1. Ba4Rh2AuZn(11-20) surface (space group P-6m2), d_slab = 4.5 Å: HSE calculated band gap 0.0 eV
2. LaPt3Sn (space group P2), Bi substituting for Sn, 1 in 6: GGA-PBEsol (remark: doubtful: it relaxed to a cell whose proportions differ from the given one's by over 8%) density of states within about 0.4 eV of the Fermi level 0.412 states/eV per atom